Au₄PbSnP₄ (space group Amm2), (001) in-plane biaxial strain of -1.5% by r2SCAN (remark: doubtful) → DOS(E_F) 0.308 states/eV per atom
fcc copper by AM05 → DOS(E_F) 0.286 states/eV per atom, average Fermi velocity 11.35 10⁵ m/s, elastic modulus C11 215.3 GPa, elastic modulus C12 155.3 GPa [measured: C11 170 GPa (fcc, single crystal, 298 K), C12 121.4 GPa (cubic, single crystal, 298 K)]
ZrVC2 (space group P4/mmm), +3% biaxial strain in the (001) plane by PBE → DOS(E_F) 0.519 states/eV per atom, average Fermi velocity 3.778 10⁵ m/s, ΔE vs. the undeformed cell 30.70 meV per atom, average in-plane stress (tensile positive) 13.99 GPa
HfZr₃N₄ (space group P4/mmm), (001) plane strained biaxially by +2.4%, remaining dimensions unchanged by PBE → DOS(E_F) 0.333 states/eV per atom, average in-plane stress (tensile positive) 13.01 GPa